First-principles data

Q: What does r2SCAN give for a V3Sc gate electrode on a-Al2O3 (remark: a learned potential made the glass)?
A: The work function of the separated electrode is 3.11 eV and the unrelaxed Wad is 3.67 J/m².

Task: estimate the r2SCAN result for an Al3Ta gate electrode on a-Al2O3 (remark: a learned potential made the glass).
Answer: work function of the separated electrode 4.21 eV and unrelaxed Wad 1.60 J/m²

Task: estimate the r2SCAN result for a TaZr gate electrode on a-HfO2 (remark: a learned potential made the glass).
Answer: work function of the separated electrode 3.52 eV and unrelaxed Wad 3.41 J/m²

Q: What does r2SCAN give for Co3Cd on amorphous ZrO2 (remark: a learned potential made the glass)?
A: The work function of the separated electrode is 3.99 eV and the unrelaxed Wad is 0.975 J/m².

Task: estimate the r2SCAN result for Tl on amorphous ZrO2 (remark: a learned potential made the glass).
Answer: work function of the separated electrode 3.43 eV and unrelaxed Wad 0.278 J/m²

Q: What does r2SCAN give for a Ga3W gate electrode on a-Al2O3 (remark: a learned potential made the glass)?
A: The work function of the separated electrode is 4.30 eV and the unrelaxed Wad is 0.809 J/m².

Q: What does r2SCAN give for a GaV gate electrode on a-Al2O3 (remark: a learned potential made the glass)?
A: The work function of the separated electrode is 4.42 eV and the unrelaxed Wad is 0.689 J/m².

Q: What does r2SCAN give for a Ba3Nb gate electrode on a-HfSiO4 (remark: a learned potential made the glass)?
A: The work function of the separated electrode is 2.32 eV.

Q: What does r2SCAN give for a W3Ta gate electrode on a-Al2O3 (remark: a learned potential made the glass)?
A: The work function of the separated electrode is 4.16 eV and the unrelaxed Wad is 2.92 J/m².

Q: What does r2SCAN give for ReW on amorphous Al2O3 (remark: a learned potential made the glass)?
A: The work function of the separated electrode is 4.34 eV and the unrelaxed Wad is 2.18 J/m².

Q: What does r2SCAN give for a Fe gate electrode on a-HfO2 (remark: a learned potential made the glass)?
A: The work function of the separated electrode is 4.03 eV and the unrelaxed Wad is 2.40 J/m².

Q: What does r2SCAN give for a Hf3Sc gate electrode on a-Al2O3 (remark: a learned potential made the glass)?
A: The work function of the separated electrode is 3.22 eV and the unrelaxed Wad is 4.50 J/m².